Formula	Space group	System	Method	Remark	Result	observed
FeCoNi	#44	+3% strain along [010], no Poisson relaxation	DFT-LDA	doubtful	electronic DOS in a window of about ±0.2 eV centered on the Fermi energy 1.442 states/eV per atom; spin polarisation near the Fermi level -30.85 %	-
SnF₂ (tin difluoride)	#136	-	DFT (PBE)	doubtful	E − E(P41212) 79.95 meV per atom	-
LiZnAuSn	#216	-	DFT-LDA	-	volume per atom 17 A^3/atom	-
CdO	F-43m	-2% biaxial strain in the (110) plane	DFT-LDA	-	theoretical bandgap energy 0.0 eV	unstrained CdO (Fm-3m): optical gap 2.1 eV (mostly optical gaps, may exceed electronic gap)
FeCo₃	#65	+1.2% biaxial strain parallel to (001)	DFT (PBEsol)	-	theoretical bandgap energy 0.0 eV	-
Zr₃HfO₈	#15	-	r2SCAN meta-GGA	-	theoretical bandgap energy 4.7 eV	-
Fe₈Co₇Pt	#123	-	EAM (force field)	-	volume per atom 11 A^3/atom	-
WMo₃Co₄	#187	-	DFT-LDA	-	net magnetic moment μ 0.2 μB/atom	-
PbSiAs2	R3m	+1.5% biaxial strain in the (0001) plane, other dimensions held	MACE-MPA-0+D3(BJ) (machine-learned potential)	without LO-TO splitting	highest-frequency Γ mode without LO–TO splitting 373 cm-1	-
CoAuAg₆In₄	#8	-	r2SCAN meta-GGA	-	net magnetic moment μ 0.1 μB/atom	-
MgS (magnesium monosulfide)	#186	-1.5% uniaxial strain parallel to [1-100]	DFT (PBE)	-	cell length a 3.995 Å; c 19.71 Å; calculated density 2.039 g cm⁻³; average nearest-neighbor distance ⟨d_NN⟩ 2.456 Å; minimum distance from S to its nearest neighbors 2.454 Å; distance from sulfur to the furthest atom in its first coordination sphere 2.468 Å	unstrained MgS (NaCl type, Fm-3m): density 2.66 g/cm³
ThCu2	P6/mmm	-	MACE-MPA-0 (machine-learned potential)	without LO-TO splitting	highest-frequency Γ mode without LO–TO splitting 177 cm-1	-
Nb₂TaCN₂	#107	with the lattice vectors of Nb₂VCN₂	MS2	-	electronic DOS in a window of about ±0.2 eV centered on the Fermi energy 0.411 states/eV per atom	-
InAlB₂N₄	#160	-	DFT (PBEsol)	-	electron effective mass 0.40 m_e	-
Ta2TiVC4	C2/m	+1.2% uniaxial strain along [010]	DFT (PBEsol)	-	cell length a 10.09 Å; unit-cell parameter b 3.114 Å; c 5.315 Å; calculated density 10.27 g cm⁻³; average nearest-neighbor distance ⟨d_NN⟩ 2.150 Å; minimum distance from Ta to its nearest neighbors 2.184 Å	-
AlN (aluminium nitride)	-	free-standing 2D crystal	PBE+D3	-	theoretical bandgap energy 2.9 eV	-